First-principles data

Au2Al [I41/amd], (001) surface, 11.4 Å film
functional: PET-OMAD-S (machine-learned potential)
surface energy γ: 0.7 J/m2

BaIrNiZn (11-20) [R3m], 6.4 Å thick film
functional: r2SCAN+rVV10
remark: doubtful: the cells may differ in a second way, such as a distortion that only some of them made, so their differences needn't come from the stated change
surface energy γ: 1.3 J/m2

Cd2SnSiP4 [I-4], (100) surface, 11.5 Å film
functional: r²SCAN
surface energy γ: 0.9 J/m2

BaSn5Te6 (010) [C2/m], 6.8 Å thick film
functional: PBEsol
surface energy γ: 0.6 J/m2